Simulation summary

Formula  Symmetry  System  Method  Result  measured
Mg5CrAs4  P-3m1  -  r2SCAN+rVV10  mass density 3.88 g/cm^3; signed distance to the hull of all other phases (positive above) 60 meV per atom; energy of cohesion 3.15 eV/atom; total density of states (TDOS) at E$_F$ 0.11 per eV per atom  -
SiSe  P4$_2$/ncm, No. 138  -  r2SCAN+rVV10  mass density 3.34 g/cm^3; signed distance to the hull of all other phases (positive above) 23 meV per atom; energy of cohesion 4.11 eV/atom  -
ZrVTe$_4$  Pc, No. 7  -  r2SCAN+rVV10  mass density 6.35 g/cm^3; signed distance to the hull of all other phases (positive above) 31 meV per atom; energy of cohesion 4.26 eV/atom; total density of states (TDOS) at E$_F$ 0.09 per eV per atom  -
Ca$_5$Cu$_4$S$_7$  P$\bar{3}$m1, No. 164  -  DFT (r2SCAN)  mass density 3.62 g/cm^3; signed distance to the hull of all other phases (positive above) 28 meV per atom; energy of cohesion 4.51 eV/atom  -
Sr$_2$Lu$_2$O$_5$  P2$_1$/m, No. 11  -  DFT (r2SCAN)  mass density 7.55 g/cm^3; signed distance to the hull of all other phases (positive above) 53 meV per atom; energy of cohesion 6.37 eV/atom  -
CrTiNb$_2$S$_4$  P2/c, No. 13  -  r2SCAN+rVV10  mass density 5.60 g/cm^3; signed distance to the hull of all other phases (positive above) 84 meV per atom; energy of cohesion 5.52 eV/atom; total density of states (TDOS) at E$_F$ 0.39 per eV per atom  -
Mn3Si  Fm-3m  no spin  DFT (r2SCAN)  mass density 7.61 g/cm^3; energy of cohesion 3.51 eV/atom; total density of states (TDOS) at E$_F$ 1.235 per eV per atom  Mn3Si (low temperature form, Fm-3m): density = 6.71 g/cm³ (pycnometry)
BaCu$_2$NbN$_3$  Cm, No. 8  spin-paired calculation  DFT (r2SCAN)  mass density 6.41 g/cm^3; energy of cohesion 4.95 eV/atom; total density of states (TDOS) at E$_F$ 0.115 per eV per atom  -
B$_{24}$As$_3$P  R3m, No. 160  -  r2SCAN+rVV10  mass density 3.37 g/cm^3; signed distance to the hull of all other phases (positive above) 3 meV per atom; energy of cohesion 6.09 eV/atom  -
Y5AsP3  Cm  -  hybrid DFT (HSE06)  mass density 4.51 g/cm^3; signed distance to the hull of all other phases (positive above) 20 meV per atom  -
Li3NbTe4  P-43m  -  r2SCAN+rVV10  mass density 3.74 g/cm^3; signed distance to the hull of all other phases (positive above) 125 meV per atom; energy of cohesion 3.46 eV/atom  -
CoScZrO5  P21  -  r2SCAN+U  mass density 4.44 g/cm^3; signed distance to the hull of all other phases (positive above) 134 meV per atom  -